Computed values

| formula | space group | case | functional | calculated smallest direct gap [eV] |
|---|---|---|---|---|
| Mg2WMoN4 | P-6m2 | - | DFT-r2SCAN | 1.718 |
| BaGa4O7 | Pmn21 | - | DFT-HSE06 | 4.648 |
| Al7Sb5As2 | R3m | P = 4.5 GPa | DFT-HSE06 | 1.292 |
| Sr3MoO6 | C2/m | P = 20 GPa | DFT-PBEsol | 2.654 |